Computed values

Formula, System, Method, Remark, Result
interstitial oxygen near the interface between amorphous HfO2 and the underlying amorphous InGaZnO4, "0.8 Å into the amorphous InGaZnO4 from interface 2, bonded to 1 Hf + 1 In + 1 O at charge +1, bonded to 1 Ga + 2 Hf at charge -2, Fermi level at the VBM of amorphous InGaZnO4, against O2 molecules", r²SCAN, one site in one model; includes a wider rearrangement of the stack; the defect moves or rebonds away from this site; its depth differs with its charge; not checked against measurements, formation energy (charge -1) 2.62 eV
Mg on Al's site in a stack of amorphous Al2O3 between TiN(001) electrodes with 5.2 more O per nm², "2.4 Å from the electrode's outer plane at interface 1, at a site bonded to 1 N + 5 O, 8.6×10¹³ per cm²", HSE06, one site in one model, number of Bader electrons that the electrode gains from the defect -0.39; Bader charge of the Mg atom 1.76 e
near-interfacial nitrogen vacancy in the Si3N4/GaN(1-100) system, "4.4 Å deep in GaN, measured from interface 2, 4-fold coordinated by Ga", r²SCAN, one site in one model; the same calculation in HSE06 missed its lab check, effective correlation energy U (charge 0) 0.17 eV
amorphous Al2O3 with 7.2 F atoms/nm², "C atom (bonded to H, 2 C and Mg; C-C 1.40 to 1.43 Å, C-Mg 2.42 Å) of intact adsorbed MgCp2, adsorbate coverage of 0.90 per nm²", PBEsol ΔSCF on r2SCAN+rVV10 geometries, "its lab check passed, but had no case like this; one small patch, and a learned potential made the glass; the surface is metastable, as it has a lower form; partly dissociated, with a bond stretched by over 18%; a bond of the surface opens", "core-level C 1s binding energy (from the vacuum level of the adsorbate-free surface, calibrated to one measured line) 290.84 eV"
amorphous ternary oxide containing gallium and zinc in a mole ratio of 2 to 1, "Ga atom (bonded to 4 O; 3.64 Å from the defect) at an O vacancy holding two H (charge 0; as two H on metals; the missing O was bonded to 3 Ga; nearest metals Ga at 1.8 Å, Ga at 2.1 Å, Ga at 2.2 Å, Zn at 3.4 Å and Ga at 3.5 Å)", LAK on r2SCAN geometries, "such values missed their lab check; a learned potential made the glass; the sign means little, as η is near 1", quadrupole coupling C_Q of ⁷¹Ga 20.2 MHz
amorphous Ga-Zn oxide (Ga:Zn = 1:5), "Zn atom (with a share of the trapped electrons; neighbours O at 1.94, 2.10 and 2.14 Å; nearest metal Zn at 2.42 Å; 1.59 Å from the defect) at an O vacancy (charge 0; the missing O was bonded to 1 Ga and 2 Zn; nearest metals Zn at 1.6 Å, Zn at 1.6 Å, Ga at 2.4 Å, Zn at 2.7 Å and Zn at 2.8 Å)", r²SCAN, "such values missed their lab check; a learned potential made the glass; the sign means little, as η is near 1", quadrupole coupling C_Q of ⁶⁷Zn 21.8 MHz; field-gradient asymmetry η 0.98
"fluorinated anatase TiO2(101), with 5.2 terminal F and 5.2 bridging F per nm²", "O atom (bonded to C, and to Ti of the surface) of intact adsorbed acetylacetone (enol), coverage 0.86 per nm²", HSE06 ΔSCF on r2SCAN+rVV10 geometries, not checked against measurements; a bond of the surface opens, core-level O 1s binding-energy shift (relative to O bonded to C in gaseous Hacac) 1.49 eV
intermediate formed when HO2⁻ oxidizes the Si-Si bond of the silicon model cluster Si(SiH3)(OH)2-SiH3 in water, "1 further explicit water, etchant at 1 mol/L, multistep oxidation; at this point: adduct", ωB97M-V/SMD//B3LYP-D4, -, Si-Si Wiberg bond order (bond to the leaving group) 0.88; intrinsic atomic orbital charge on the central Si 1.15 e; intrinsic atomic orbital charge on the leaving Si 0.26 e